Computed values

SmTc2Ge2 in No. 139
functional: r2SCAN meta-GGA
remark: 4f moments left out
magnetic moment per atom: 0.51 Bohr magnetons per atom

Cd(HCO2)2 in No. 44
functional: r2SCAN, of the electrons alone, at long wavelengths
refractive index (RI): 1.597
optical birefringence: 0.252

BaZnAsH in No. 156
functional: r2SCAN with independent particles and r2SCAN's gap, where absorption reaches 1 per μm
remark: by direct transitions alone, 0.19 eV above the indirect gap
photon energy at which the absorption coefficient reaches 1 μm⁻¹: 1.61 eV

NaTaWB6 in No. 55
functional: r2SCAN meta-GGA
magnetic moment per atom: 0.00 Bohr magnetons per atom

SnGe2Te3 in No. 156
functional: rev-vdW-DF2, at 0 K, by one route
spontaneous polarisation: 50.2 μC/cm²

Ga7Sb5Se2I2 in Imm2
functional: r2SCAN+rVV10
magnetic moment per atom: 0.00 Bohr magnetons per atom

NaScI2Cl6 in No. 12
functional: r2SCAN+rVV10
atomic volume: 29.6 A^3/atom

RbNa3TiS4 in No. 160
functional: DD-RSH-CAM with spin-orbit coupling
computed DD-RSH-CAM direct–fundamental gap difference E_g,dir − E_g: 0.15 eV